DFT results

WRuRhPt [Pmmm, No. 47] by PET-OMAD-S (machine-learned potential) -> formation energy from the elements -0.2 eV/atom
ZrTi4C5 [I4/m, No. 87] by r2SCAN meta-GGA -> formation energy from the elements -1.0 eV/atom
TaPt [P4/nmm, No. 129] by PET-OMAD-S (machine-learned potential) -> formation energy from the elements -0.6 eV/atom
strontium aluminum niobate (Sr2AlNbO6) [I4/m, No. 87] by HSE06 hybrid DFT (remark: doubtful) -> formation energy from the elements -3.2 eV/atom
LaIrIn5 [P4/mmm, No. 123] by r2SCAN meta-GGA -> formation energy from the elements -0.5 eV/atom
Pd4Si [Cmmm, No. 65] by r2SCAN+SOC -> formation energy from the elements -0.5 eV/atom
Hf2RuNi [P4/mmm] by HSE06 hybrid DFT (remark: doubtful: it includes the strain energy of another functional's geometry) -> formation energy from the elements -0.6 eV/atom
In5AlP4Sb2 [P3m1, No. 156] by WC (remark: doubtful: it includes the strain energy of another functional's geometry) -> formation energy from the elements -0.1 eV/atom
A15 Mo3Ge [Pm-3n] by mBEEF -> formation energy from the elements -0.2 eV/atom; vs observed: formation enthalpy -21 kJ/mol
SnGeSi8C2 [Cm, No. 8] by r2SCAN-L (remark: doubtful: it includes the strain energy of another functional's geometry) -> formation energy from the elements 0.4 eV/atom
Bi3AlS6 [R3m] by r2SCAN+D3(BJ) -> formation energy from the elements -0.6 eV/atom
HfTi2NbN4 [Pmm2, No. 25] by OFR2 (remark: doubtful: it includes the strain energy of another functional's geometry) -> formation energy from the elements -1.8 eV/atom
Mg2CdZnO4 [Pmmm] by r2SCAN+rVV10 -> formation energy from the elements -2.2 eV/atom
NbW3 [Fm-3m, No. 225] by DFT-LDA -> formation energy from the elements -0.1 eV/atom
Al2B4As5P [Cm, No. 8] by MS-PBEl (remark: doubtful: it includes the strain energy of another functional's geometry) -> formation energy from the elements -0.1 eV/atom
SrBiBS4 [C2/m, No. 12] by optB86b-vdW (remark: doubtful: it includes the strain energy of another functional's geometry) -> formation energy from the elements -1.1 eV/atom